Simulation summary

YScSi2O7 (space group C2); GGA-PBE; average nearest-neighbor distance at the 6-coordinate Y site: 2.291 Å
ScYN2 (space group C2/m); GGA-PBEsol; average nearest-neighbor distance at the 6-coordinate Y site: 2.378 Å
Y2GeSiO7 (space group Cm); GGA-PBEsol; average nearest-neighbor distance at the 6-coordinate Y site: 2.260 Å
AgH4YO4 (space group P2/m); PBE+D3(BJ); average nearest-neighbor distance at the 6-coordinate Y site: 2.269 Å
Y4AlN5 (space group C2/m); GGA-PBE; average nearest-neighbor distance at the 6-coordinate Y site: 2.416 Å
Pb2YTaS6 (space group C2/m); GGA-PBE; average nearest-neighbor distance at the 6-coordinate Y site: 2.709 Å
ScInYGaN4 (space group P2/m); GGA-PBEsol; average nearest-neighbor distance at the 6-coordinate Y site: 2.353 Å
YTl2GaSe4 (space group P2/m); GGA-PBEsol; average nearest-neighbor distance at the 6-coordinate Y site: 2.830 Å